Calculated properties

formula & case & method & remark & ⁶⁷Zn NQCC (C_Q) [MHz] \\
\hline
amorphous InGaZnO4 & Zn atom (bonded to 4 O; 3.38 Å from the defect) at interstitial H (charge -1; as H on metal; nearest metals In at 1.9 Å, Zn at 2.1 Å, Ga at 2.1 Å, Zn at 2.3 Å and In at 3.1 Å) & LAK on r2SCAN geometries & such values missed their lab check; a learned potential made the glass; usually not the lowest form at this charge & 13.7 \\